First-principles data

amorphous In-Ga oxide (In:Ga = 2:1), O atom (bonded to 3 In and 1 Ga; 3.37 Å from the defect) at an O vacancy (charge +2; the missing O was bonded to 3 In; nearest metals In at 2.2 Å, In at 2.3 Å, In at 2.5 Å, In at 3.4 Å and In at 3.4 Å)
functional: r2SCAN meta-GGA
remark: not checked against measurements; a learned potential made the glass; without the cell's charged background, about 0.2 eV higher per unit of positive charge; with the core hole its sign may differ
initial-state O 1s binding-energy shift (relative to its element's mean in the defect-free film): 0.02 eV
initial-state O 1s binding-energy shift (relative to the same atom without the defect): 0.03 eV

In-Ga-Zn oxide (amorphous, 2:3:1 metal atomic ratio), O atom (neighbours Ga at 1.81 Å (which has 3 O), Zn at 1.95 Å (4 O), In at 2.14 Å (5 O); 1.96 Å from the defect) at an O vacancy holding one H (charge +1; as H on metal; the missing O was bonded to 1 In, 2 Ga and 1 Zn; nearest metals Ga at 1.8 Å, Zn at 2.2 Å, In at 2.4 Å, Ga at 3.1 Å and Zn at 3.5 Å)
functional: r2SCAN meta-GGA
remark: not checked against measurements; a learned potential made the glass; includes a lasting rearrangement of the glass; without the cell's charged background, about 0.2 eV higher per unit of positive charge; with the core hole its sign may differ
initial-state O 1s binding-energy shift (relative to its element's mean in the defect-free film): -0.19 eV
initial-state O 1s binding-energy shift (relative to the same atom without the defect): 0.38 eV

Ga-Zn-O in the amorphous phase (Ga:Zn at. ratio 5:1), O atom (bonded to 4 Ga; 3.43 Å from the defect) at interstitial H (charge +1; as a hydroxyl; nearest metals Ga at 2.3 Å, Ga at 2.8 Å, Ga at 2.9 Å, Zn at 2.9 Å and Ga at 3.1 Å)
functional: r2SCAN meta-GGA
remark: not checked against measurements; a learned potential made the glass; without the cell's charged background, about 0.2 eV higher per unit of positive charge; with the core hole its sign may differ
initial-state O 1s binding-energy shift (relative to its element's mean in the defect-free film): 0.75 eV
initial-state O 1s binding-energy shift (relative to the same atom without the defect): -0.10 eV

am-InGaZnO4, O atom (bonded to 2 In, 1 Ga and 1 Zn; 3.46 Å from the defect) at an O vacancy with one H 4.2 Å away (charge -1; as H on metal; the missing O was bonded to 2 In, 1 Ga and 1 Zn; the metals nearest to the vacant site are In at 1.6 Å, In at 2.0 Å, Zn at 2.2 Å, Ga at 3.3 Å and Ga at 3.4 Å)
functional: r2SCAN meta-GGA
remark: not checked against measurements; a learned potential made the glass; metals trap two of the electrons, and in HSE06 such forms are almost never as stable as charge +1; without the cell's charged background, about 0.2 eV higher per unit of positive charge; with the core hole its sign may differ
initial-state O 1s binding-energy shift (relative to its element's mean in the defect-free film): -0.30 eV
initial-state O 1s binding-energy shift (relative to the same atom without the defect): -0.24 eV